{"formula": "reaction NbCp(CO)4(g) + 2 SiH3CH3(g) → NbSi2(s) + 5/3 CH3CCH(g) + 4 CO(g) + 7/6 H2(g) + 2 CH4(g)", "xc": "RPBE//rev-vdW-DF2", "remark": "this method missed its lab check, putting depositions too far uphill", "electronic contribution to the reaction energy [eV]": 2.99, "ΔG at 200 °C with each gas at 1 bar [eV]": -1.00, "ΔG at 300 °C with each gas at 1 bar [eV]": -1.79, "ΔG at 400 °C with each gas at 1 bar [eV]": -2.58}
{"formula": "aluminum-doped tetragonal HfO2 (space group P42/nmc) with Al on 12.5% of its cation sites and compensating vacancies on 3.12% of its O sites", "case": "ε_xx = ε_yy = +2% referred to the polar phase's (001) plane, this phase's own lowest-energy orientation, one SQS realization, Hf28Al4O62", "xc": "DFT (r2SCAN)", "remark": "not checked against measurements; the tetragonal cell is distorted, and is tetragonal only on average", "⟨ε_∞⟩": 4.40}
{"formula": "amorphous In-Zn mixed oxide with a molar In-to-Zn ratio of 2:1", "case": "metal with the most spin at an O vacancy (charge +1)", "xc": "HSE06 on r2SCAN geometries", "remark": "not checked against measurements; a learned potential made the glass; this method's Ga and In couplings were 30 to 70% too small in two measured radicals; the isotropic part lacks core polarization; such forms are almost never the stable ones; most sites may ionize in a larger cell; some sites aren't minima in HSE06", "isotropic ¹¹⁵In hyperfine coupling (mean over 11 sites where that is In) [MHz]": 3660, "¹¹⁵In isotropic hyperfine constant A_iso (lowest of the 11 sites at which that atom is In) [MHz]": 2163, "isotropic ¹¹⁵In HFCC (maximum over 11 sites with In as that atom) [MHz]": 4516, "scatter (1σ) of the isotropic ¹¹⁵In hyperfine coupling (over 11 sites where that is In) [MHz]": 841, "isotropic ¹¹⁵In hyperfine coupling (mean over the 4 sites where it's bonded to 3 O) [MHz]": 4194, "isotropic ¹¹⁵In hyperfine coupling (mean over the 7 sites where it's bonded to 4 O) [MHz]": 3355}
{"formula": "nickel monoaluminide", "sg": "Pm-3m, cubic", "case": "carbon interstitial defect, another low-lying interstitial site, carbon adjacent to 2 aluminum and 4 nickel atoms, 1.43 Å from the nearest aluminum position in the perfect crystal", "xc": "PBEsol on rescaled r2SCAN geometries", "remark": "not checked against measurements", "relative energy E_rel with respect to the site most favoured by r2SCAN (C with 2 Ni and 4 Al neighbours, no zero-point correction) [eV]": 0.00}
{"formula": "the reaction Mo((CH3)3CN)2(N(CH3)2)2* → Mo((CH3)3CN)2(CH3NCH2)(N(CH3)2)* + H* on Mo(110) precovered with 11.4 Si per nm²", "case": "1.75 nm² cell", "xc": "harmonic transition-state theory on RPBE//rev-vdW-DF2", "remark": "the surface itself rearranges; the barrier may be too high, as the path starts above the reactants' lowest state; may be too fast, as any rise to the separated fragments isn't counted; the reactant is unbound in this method, so this means little", "log10 of the rate constant of the forward reaction in s⁻¹ at 200 °C": 3.2, "log10 of the rate constant of the forward reaction in s⁻¹ at 300 °C": 5.0, "log10 of the rate constant of the forward reaction in s⁻¹ at 400 °C": 6.3}
{"formula": "molybdenum phosphide", "sg": "P-6m2, hexagonal", "case": "unsupported 0.8-nm-thick nanosheet with (0001) faces, made, ordered array of 5.5 oxygen adatoms per nm² on the upper face of 5 atomic layers ending in molybdenum on both sides", "xc": "DFT (r2SCAN)", "relaxed interlayer distance between layers 1 and 2 from the top [angstrom]": 1.505, "relaxed interlayer distance between layers 2 and 3 from the top [angstrom]": 1.634, "relaxed interlayer distance between layers 3 and 4 from the top [angstrom]": 1.666}
{"formula": "[PtCl2(H2O)2] in water", "case": "SP-4 geometry, singlet spin state", "xc": "B3LYP-D4/C-PCM with no outer waters", "O–H bond length of the H with the most positive partial charge [angstrom]": 0.975, "ZPVE [kJ/mol]": 139.2, "ligancy of Pt": 4}
{"formula": "hydroxylated α-Al2O3(0001) (15.3 bridging OH per nm²) with adsorbed ClF", "case": "associative (non-dissociative) adsorption at 0.73 nm⁻²", "xc": "r2SCAN+rVV10", "net charge of the adsorbed species by Bader partitioning [e]": -0.22, "adsorption-induced vacuum level shift [eV]": 0.88}
{"formula": "HBr + GaCl2(PH2)(H2O) → PH3 + GaBrCl2(H2O) (in water)", "case": "pure water as a continuum only, non-dissociated solutes at 1 mol/L", "xc": "ωB97M-V/SMD//B3LYP-D4", "remark": "checked against only a few measurements", "free energy of reaction ΔG_r (T = 25 °C) [kJ/mol]": -75.3, "electronic reaction energy ΔE [kJ/mol]": -78.2}
{"formula": "gas-phase reaction InEtCl2 → InHCl2 + C2H4", "xc": "transition-state theory on PBE0-D3(BJ)", "remark": "not checked against measurements", "log10 k_uni (s⁻¹) in the high-pressure limit at 200 °C": -10.4, "log10 k_uni (s⁻¹) in the high-pressure limit at 300 °C": -6.3, "log10 k_uni (s⁻¹) in the high-pressure limit at 400 °C": -3.4}
{"formula": "Sb-doped monoclinic ZrO2 (P21/c) with Sb on 18.8% of cation sites and charge-compensating vacancies on 4.69% of O sites", "case": "σ = 0, single SQS configuration, Zr26Sb6O61", "xc": "r2SCAN+rVV10", "mean strain-clamped static permittivity, electronic plus ionic": 23.0, "minimum principal static dielectric constant (clamped, constant strain)": 19.6, "intermediate principal component of the static permittivity tensor (clamped)": 23.5, "largest eigenvalue of the static dielectric tensor at fixed strain": 26.0}
{"formula": "nitrided SiO2/4H-SiC(11-20)", "case": "mean line of the regular Si atoms inside the amorphous SiO2 in a stack", "xc": "r2SCAN ΔSCF on HSE06 geometries", "remark": "one small model of the interface; the frozen core made Si's shifts 12% too large in test molecules; includes this model's interface dipole", "ΔBE(Si 2p) vs. the 4H-SiC interior mean [eV]": 2.86}
{"formula": "Si-site-doped SiGe (F-43m) with 8.7×10²⁰ Bi atoms per cm³ (3.7% of that sublattice)", "case": "non-SOC calculation, ordered alloy host at its undoped r2SCAN lattice constants, periodic neutral impurity array", "xc": "LAK on r2SCAN geometries", "remark": "the same calculation in HSE06 missed its lab check; the Fermi level is uncertain", "E_F relative to the VB edge [eV]": 1.299}
{"formula": "carbon–nitrogen-vacancy complex, with carbon on the boron sublattice, in a free-standing hexagonal BN monolayer", "xc": "r2SCAN+rVV10 with spin–orbit coupling", "remark": "an unsure charge correction; such values missed their lab check", "(−/2−) defect level above the top of the valence band [eV]": 5.62, "vacuum-referenced (-1/-2) charge transition level [eV]": -0.42}
{"formula": "fluorine substituting for oxygen in amorphous indium gallium zinc oxide (In:Ga:Zn = 5:1:3)", "case": "Fermi level at E_c, reference states 1/2 F2 and 1/2 O2, first shell of the O site before defect formation: Ga 1.92 Å, Zn 2.14 Å, In 2.26 Å, In 2.28 Å", "xc": "HSE06 (relaxed in HSE06)", "remark": "a learned potential made the glass; not checked against measurements; one site in one model", "defect formation energy, q = +1 [eV]": -0.66, "defect formation energy, q = -1 [eV]": 0.75}
{"formula": "α-AlF3(01-12) with one added AlF3 unit", "case": "reaction Al* + 3 F* + 3 HNMe2(g) → Al(NMe2)3(g) + 3 HF(g) at the added Al atom (originally bonded to 5 F), 1.92 nm² cell", "xc": "r2SCAN+rVV10", "remark": "this method missed its lab check on which materials etch", "total reaction energy per atom removed [eV]": 6.69}
{"formula": "c-CH(CH3)CH2CH2CH2CH2/Rh(111)", "xc": "rev-vdW-DF2", "remark": "this method missed its lab check on binding energies", "adsorption free energy in the harmonic approximation at 200 °C and 10 Pa [eV]": 0.41, "adsorption free energy in the harmonic approximation at 300 °C and 10 Pa [eV]": 0.67, "adsorption free energy in the harmonic approximation at 400 °C and 10 Pa [eV]": 0.92}
{"formula": "V-substituted 2H-WS2 (P63/mmc, 12.5% of the W sublattice, 2.3×10²¹ dopants/cm³)", "case": "neutral dopants periodically arranged in the layered bulk, cell fixed to the undoped r2SCAN+rVV10 one, spin-orbit interaction omitted", "xc": "HSE06 on r2SCAN+rVV10 geometries", "remark": "not checked against measurements", "mean energy of the minority-spin V d level in the conduction band (above the valence band edge) [eV]": 2.67, "bottom of the minority-spin V d level in the conduction band (above the valence band edge) [eV]": 2.09, "top of the minority-spin V d level in the conduction band (above the valence band edge) [eV]": 3.00, "filling of the minority-spin CB level with V d character [%]": 0.0, "share on V of the minority-spin V d level in the conduction band [%]": 36}
{"formula": "Cu(111) (clean surface)", "case": "(cyclopentadienyl)tris(dimethylamido)hafnium adsorbed on a full inhibitor layer of 2,2,6,6-tetramethyl-3,5-heptanedione (enol) (bound by Hthd → C11H19O2* + ½ H2; 1.3 per nm²), 1.48 nm² supercell, gas pressure 10 Pa", "xc": "transition-state theory on optB88-vdW//r2SCAN+rVV10", "remark": "not checked against measurements; the inhibitors move aside, over an unknown barrier; with estimated vibrations", "lg θ_eq for molecular adsorption at 250 °C, with no reactions considered": -4.2}
{"formula": "bare Ru(0001) slab", "case": "Cl atom (in Cl4Mo; bonded to Mo, and to 2 Ru of the surface; one of 2 alike) of the adsorbed product of the step MoCl5 → MoCl4* + Cl*, surface coverage 0.99 nm⁻²", "xc": "RPBE ΔSCF on r2SCAN+rVV10 geometries", "remark": "its lab check passed, but had no case like this; the product may have lower forms", "Cl 2p3/2 binding energy (referenced to the Fermi level, calibrated to one measured line) [eV]": 199.05}
{"formula": "polar orthorhombic (Pca21) Hf0.5Zr0.5O2 with Ti on 6.25% of the cation sites", "case": "(111) film at +3% biaxial strain, one quasi-random Hf15Zr15Ti2O64 cell, single domain, axis 1 the long one and 3 along the polarization as counted from fluorite", "xc": "DFT-LDA", "remark": "not checked against measurements; linear only in small strains", "elastic stiffness constant C44 [GPa]": 74, "elastic stiffness constant C55 [GPa]": 10, "elastic stiffness constant C66 [GPa]": 91}
{"formula": "the aqueous cleavage of the Si-O bond of Si(NH2)3-OSiH3 (a cluster model of silicon oxynitride) by water", "case": "3 further explicit waters, in pure water, associative path", "xc": "ωB97M-V/C-PCM//B3LYP-D4", "remark": "this method missed its lab check; probably overstates the barrier, as another protonated group would leave first", "overall free-energy barrier ΔG‡ (25 °C, largest climb from the reactants or any earlier minimum, even an off-pathway one) [kJ/mol]": 80.9, "log10 of the pseudo-first-order Eyring rate constant per bond in s⁻¹ at 25 °C in pure water": -1.4}
{"formula": "non-crystalline GeSe2", "case": "reaction Se-Se + HF → Se-F + H-Se of one molecule with one Se-Se bond, at one 2.36 Å bond picked as typical, with the attacked Se bonded to 1 Se and 1 Ge, and the leaving Se to 1 Ge and 1 Se at an angle of 98° to the bond", "xc": "r2SCAN+rVV10", "remark": "not checked against measurements; a learned potential made the glass", "energy of the pre-reaction complex relative to the gas-phase molecule and the bare glass [eV]": -0.39}
{"formula": "zinc blende gallium arsenide", "sg": "F-43m, cubic", "case": "lanthanum replacing gallium, uncharged defect, lanthanum relaxed away from the ideal site", "xc": "hybrid DFT (HSE06)", "remark": "from a small supercell, whose images affect the defect strongly", "distance r(La–As) to the 3 nearest As atoms adjacent to La or to its site before relaxation [angstrom]": 2.77, "4th shortest La···As contact distance among As atoms adjacent to La or to its initial position [angstrom]": 3.16}